[HSE06 on r²SCAN geometries] amorphous InGaZnO4 of low density (4.75 g/cm³), O atom (bonded to 2 In and 2 Zn; 2.37 Å from the defect) at an O vacancy holding one H (charge -1; as H on metal; the missing O was bonded to 1 In and 3 Zn; nearest metals Zn at 1.7 Å, In at 2.0 Å, Zn at 2.3 Å, Zn at 3.1 Å and Zn at 3.2 Å) (remark: such values missed their lab check; a learned potential made the glass; it may ionize in a larger cell; metals trap two of the electrons, and in HSE06 such forms are almost never as stable as charge +1): quadrupole coupling C_Q of ¹⁷O = -2.09 MHz
[DFT (r2SCAN)] low quartz (SiO2), cadmium substituting for silicon, total magnetic moment 1 μB for q = +1 and 0 μB for q = 0 (remark: it has rearranged away from the named sites; the same atoms are lower as another defect; this method missed its lab check): transition level above valence band (+1/0) = 0.63 eV, transition level below conduction band (+1/0) = 5.97 eV